* gaseous AlH(NEtMe), name: (ethylmethylamido)hydridoaluminium: binary-encounter-Bethe (BEB) theory on G0W0 levels//ωB97X-D3(BJ) (remark: not checked against measurements) electron energy at the ionization cross section maximum 66 eV
* (O₂)_i in a-GaZnO (Ga:Zn = 1:1), Fermi level at the bottom of the conduction band, with O₂ gas as the reference state: DD-PBE0 (remark: a learned potential made the glass; not checked against measurements, and a related check on crystals missed; without dispersion) σ(E_f) across void-adjacent sites for q = 0 0.27 eV, σ(E_f) across void-adjacent sites for q = -1 0.45 eV, σ(E_f) across void-adjacent sites for q = -2 0.35 eV
* hydrogenated amorphous carbon (a-C:H) with 36% H (modelled as C96H54), reaction C=C + NH3 → C(NH2)-CH of one molecule with one C=C bond, at one 1.34 Å bond picked as typical, with the attacked C bonded to 1 H and 2 C, and the double bond's other C to 3 C at angles of 117° and 126° to the bond: r2SCAN on r2SCAN+rVV10 geometries (remark: not checked against measurements; the glass is a bond-switching model) ΔE(free molecule + empty glass → pre-reaction complex) 0.91 eV
* HZO (space group No. 7), W_Hf-Hᵢ pair, polar orthorhombic phase, Hf and Zr in alternate (001) planes, charge -1, C1 symmetry, local vibrational mode: the highest of 3, mainly a stretch of W-H: RPBE at r2SCAN's lattice harmonic vibrational frequency 1867 cm^-1
* the reaction cyclo[CCH(O)CH2CH2CCHCHCH2]* → cyclo[CCH(O)CH2CH2CCHCHCH]* + H* on Rh(100): RPBE//rev-vdW-DF2 (remark: not checked against measurements) reaction energy at infinite separation of the adsorbed species -0.23 eV
* Mg on Ni's site in amorphous Ni60Nb40, mean over sites: RPBE on r2SCAN geometries (remark: not checked against measurements; a learned potential made the glass; only 2 sites gave a value) substitutional formation energy referenced to bulk Mg and bulk Ni 1.29 eV
* AlN (wurtzite), Mg content 25% and V content 12.5% of cation sites, cell and ions relaxed to zero stress, single Al₃₀Mg₁₂V₆N₄₈ SQS cell: HSE06 on r2SCAN+rVV10 geometries (remark: this method missed its lab check) calculated Eg (counting any defect levels) 1.39 eV
* N(CH₃)₂* → CH₃NCH₂* + H* on O-precovered, Al-terminated Al₃Ta(110) (8.6 O/nm²), supercell area of 1.4 nm²: rev-vdW-DF2 (remark: this method missed its lab check on clean surfaces' barriers; the layer has a lower arrangement that the search missed; the surface itself rearranges; counts from the reactant's rearranged layer; the search may have missed a lower arrangement of the layer) transition-state destabilisation relative to the clean surface, both energies referenced to the gas (positive = less stable) -0.39 eV
* the reaction Sc(N(CH3)2)3(g) + SiH2Cl2(g) → ScSi(s) + 3 CH3NCH2(g) + 3/2 H2(g) + 2 HCl(g): RPBE//rev-vdW-DF2 (remark: this method missed its lab check, putting depositions too far uphill) reaction energy without zero-point or thermal corrections 3.84 eV, ΔG_rxn (200 °C, each gas at 1 bar) 0.48 eV, ΔG_rxn (300 °C, each gas at 1 bar) -0.12 eV, ΔG_rxn (400 °C, each gas at 1 bar) -0.72 eV
* charge-compensated Ba-doped tetragonal Hf₀.₅Zr₀.₅O₂ (P42/nmc) with Ba on 3.12% of cation sites and vacancies on 1.56% of O sites, coherent with the (001) plane of the polar phase at -3% biaxial strain, in its own most stable orientation, one SQS supercell (Zr₁₆Hf₁₅BaO₆₃): r2SCAN (remark: the same calculation in r2SCAN+rVV10 missed its lab check; the tetragonal cell is distorted, and is tetragonal only on average) relative energy with respect to the ferroelectric Pca2_1 film 18.5 meV per formula unit
* reaction Si3H8* → SiH3SiH2* + SiH3* on Si-terminated C54-TiSi2(111) precovered with 3.9 (Cp) per nm², supercell area of 1.82 nm²: harmonic transition-state theory on RPBE//rev-vdW-DF2 (remark: the layer has a lower arrangement that the search missed; the saddle has no imaginary mode on a rigid slab; the layer rearranges into a higher form than its reference, and a lower one may exist; DFT didn't follow the whole path) decadic logarithm of the reactive sticking coefficient at 300 °C in the absence of blocking by the layer -41.3
* clean RuAl(110) surface, C atom (bonded to H and 2 C, and to 2 Ru of the surface) of intact adsorbed CoCp2, adsorbed at a surface density of 1.00 × 10¹⁴ per cm²: r2SCAN ΔSCF on r2SCAN+rVV10 geometries (remark: its lab check passed, but had no case like this; partly dissociated, with a bond stretched by over 18%; may be in another magnetic state; at best metastable, as a reacted form is lower) C 1s binding energy (referenced to the Fermi level, calibrated to one measured line) 284.77 eV
* HfO2 (space group Pca21), N on O's site next to Sr on Hf's site, in its lowest form at each charge: DD-r2SCAN (remark: the supercell may bias an open shell's anisotropy; not checked against measurements) slope of the defect formation energy versus biaxial strain in the (001) plane (tensile positive) for charge state 0 -245 meV/%, formation energy change per unit tensile strain under [100] uniaxial stress, defect charge 0 -98 meV/%
* hydroxylated α-Al2O3(0001), with 5.1 terminal OH and 5.1 bridging OH per nm², surface Al atom (bonded to 4 O, and to O of the adsorbate; 1.5 Å below the adsorbate-free surface's top heavy atom) beside intact adsorbed acetylacetone (enol), coverage 0.73 per nm²: PBEsol ΔSCF on r2SCAN+rVV10 geometries (remark: its calibration, in a metal, may not carry over; a bond of the surface opens) Al 2p3/2 BE (vs. E_vac of the adsorbate-free surface, one-point calibration to experiment) 79.95 eV
* B3-type ZnO with cation-site occupancies of 8.33% Li and 8.33% Al, cell and ions relaxed to zero stress, single Zn₄₀Li₄Al₄O₄₈ SQS cell: r2SCAN+rVV10 effective coordination of O atoms 3.8, average length of bonds to O 1.937 angstrom
* initially clean asymmetric-dimer Si(100)-p(2×2) with H added to a coverage of 13.5 × 10¹⁴ atoms/cm², recoil ejection of H from the surface, H knocked outward at 0° to the surface normal, no atom higher, 1 H-Si bond to the substrate, 1.18 nm² supercell at 0 K: HSE06 on r2SCAN geometries (remark: the same calculation in r2SCAN missed its lab check on differences between elements' cohesive energies) energy to remove a neutral H atom to infinity without relaxation 3.81 eV